Compound, Symmetry, System, Functional, Remark, Result
Pt2SeSO8, No. 38, -, HSE06 hybrid DFT, -, alloy formation enthalpy from the Cmcm parent compounds PtSeO4 and PtSO4 1.718 meV/atom
CuSbTe, No. 198, "Se replacing Te, 1/8 substitution", DFT (PBEsol), -, substitution energy E_sub -0.18 eV
MgLaPd2Ge2, P-3m1, "(10-10) surface, 15.0 Å film", r2SCAN meta-GGA, -, surface formation energy 1.43 J/m²
WRu2Ni, No. 123, "neutral N interstitial, 32-atom simulation cell", r²SCAN+rVV10, -, average DOS within approximately ±0.4 eV of the Fermi level 0.677 states/eV per atom
NiAgZn4 (100) surface, No. 12, t_film = 4.3 Å, HSE06 hybrid DFT, doubtful: it includes the strain energy of another functional's geometry, surface formation energy 1.01 J/m²
Fe6CoGe, No. 12, -, DFT (PBEsol), -, V/N 11.2 Å³/atom
TiTaWRu (110) surface, No. 99, t_film = 13.3 Å, DFT (PBEsol), -, electron work function 4.63 eV
TaFeGe, P-62m, -, HSE06 hybrid DFT, -, theoretical band-gap energy 0.00 eV
Pt2Al3, No. 164, "Sn replacing Al (11-fold site), 1/27 substitution", r²SCAN+rVV10, -, substitution energy E_sub 1.37 eV
Ca2AgIn (100) surface, No. 51, t_film = 10.5 Å, HSE06 hybrid DFT, -, electron work function 3.12 eV
Pt7AlGe2 (100) surface, No. 139, t_film = 4.0 Å, r²SCAN+D3(BJ)-ATM, -, average DOS within approximately ±0.2 eV of the Fermi level 0.545 states/eV per atom
LaRh2Si2, No. 139, -, N12, doubtful: it includes the strain energy of another functional's geometry, ΔE_f -1.19 eV per atom
Zr3TaCr8, Cm, "Mo substituting for Zr (next to 12 Cr, 3 Ta and 1 Zr), 1 in 9", vdW-DF-cx, doubtful: it includes the strain energy of another functional's geometry, substitution energy E_sub 0.50 eV
LaNiCuSi2 (100) surface, No. 119, t_film = 4.1 Å, r2SCAN meta-GGA, doubtful, average DOS within approximately ±0.2 eV of the Fermi level 0.589 states/eV per atom
Au2In2BiSb, P-4m2, -, DFT-LDA, -, K_0 82 GPa
ordered Ta0.5Nb0.5W3 (010) surface, No. 44, t_film = 6.7 Å, r²SCAN+SOC, -, electron work function 4.85 eV
PuNiC2 (010) surface, No. 38, t_film = 4.5 Å, vdW-DF-cx+SOC, doubtful: it includes the strain energy of another functional's geometry, surface formation energy 2.37 J/m²
GaAl7Sb7As, No. 25, -, SevenNet-l3i5 (machine-learned potential), -, ΔE_f -0.20 eV per atom
Co6NiCu5, No. 6, "Fe replacing Co (site 3 of 6), 1/12 substitution", r²SCAN+rVV10, -, average DOS within approximately ±0.4 eV of the Fermi level 0.691 states/eV per atom; degree of spin polarisation around E_F -58.63 %; total spin magnetic moment of the cell 24.67 μB; maximum atom-resolved spin moment 3.023 μB
Sc4AgCu2Al, No. 166, "neutral Cu on the Ag site, 32-atom simulation cell", r²SCAN-L, -, average DOS within approximately ±0.4 eV of the Fermi level 0.807 states/eV per atom
Ca2Pd2Ag, Immm, -, DFT (PBEsol), -, V/N 21.2 Å³/atom
Ga7P3As4, No. 160, -, PET-MAD-S 1.6 (machine-learned potential), -, "C44 38.93 GPa; Poisson's ratio (Hill) 0.239; theoretical Vickers hardness (H_v, empirical model) 6.612 GPa"
Li3MoO3F3, R3, -, DFT (PBEsol), -, V/N 10.2 Å³/atom
Hf12ZrAl3, No. 123, "neutral Hf vacancy defect (site 1 of 5), 32-atom cell, chemical potentials of the pure elements", DFT (PBEsol), -, defect formation enthalpy ΔH_f 2.28 eV
Ra2TeF2, I4/mmm, "(101) surface, 8.5 Å film", HSE06 hybrid DFT, -, average nearest-neighbor distance ⟨d_NN⟩ 2.795 Å; slab thickness between the outermost nuclei 6.765 Å; minimum interatomic distance 2.562 Å
Ga2AlNAs2 (010) surface, No. 8, t_film = 7.5 Å, r²SCAN+SOC, doubtful: it includes the strain energy of another functional's geometry, surface formation energy 0.64 J/m²
Y3AsTe2, No. 164, -, HSE06 hybrid DFT, -, average DOS within approximately ±0.4 eV of the Fermi level 0.419 states/eV per atom
MnAu2Sn6 (001) surface, No. 71, t_film = 7.1 Å, DFT (PBEsol), -, average DOS within approximately ±0.2 eV of the Fermi level 0.727 states/eV per atom; degree of spin polarisation around E_F -29.58 %; maximum atom-resolved spin moment 2.637 μB
ordered Ga0.25Al0.75P, No. 38, "neutral Al vacancy defect (site 2 of 2), 32-atom simulation cell", EV93, "doubtful: the moment doesn't fit the electron count, so bands are partly filled on this k-mesh", total spin magnetic moment of the cell 1.666 μB; maximum atom-resolved spin moment 0.287 μB
ZrNi5B2, Immm, "(100) surface, 5.1 Å film", DFT-LDA, -, electron work function 4.49 eV
TiNb12Al3, No. 47, -, r2SCAN meta-GGA, -, average DOS within approximately ±0.4 eV of the Fermi level 1.079 states/eV per atom
MnNiGe, Pnma, -, HSE06 hybrid DFT, -, theoretical band-gap energy 0.00 eV